DFT results

Crystal; Space group; Case; Method; Wavenumber of the lowest-lying optical phonon at the Brillouin zone centre (negative if imaginary) [1/cm]
ordered Sn0.5Ge0.5S0.25Se0.75; R3m; +1.5% [11-20] uniaxial strain, lateral dimensions fixed; r2SCAN; 35.79